Computed values

Sr2ZnWO6 (strontium zinc tungstate) [P21/c, monoclinic]
functional: r2SCAN meta-GGA
shear modulus: 61 GPa
Young's modulus: 161 GPa

Li2C2O4 (lithium oxalate) [P21/c, monoclinic]
functional: r2SCAN+rVV10
shear modulus: 31 GPa
Young's modulus: 77 GPa